HSE run on monoclinic HfO2(001) on amorphous SiO2, Hf atom (bonded to 7 O at 2.04 to 2.48 Å; 4.6 Å from the defect's centre; 1.2 Å into the monoclinic HfO2 from the interface) at interstitial H (charge +1; 0.6 Å into the amorphous SiO2 from the interface) in a stack (remark: one small model of the interface) finished: intrinsic-atomic-orbital (IAO) charge of Hf (ground state) = 1.58 e
HSE run on HfO2/SiO2 on Si0.75Ge0.25(001) strained to Si, Hf atom (bonded to 8 O at 2.08 to 2.46 Å; 2.1 Å into the amorphous HfO2 from the SiO2/HfO2 interface nearest the channel's upper face) in a stack (remark: one small model of the interface; the alloy is an ordered stand-in) finished: intrinsic-atomic-orbital (IAO) charge of Hf (ground state) = 1.53 e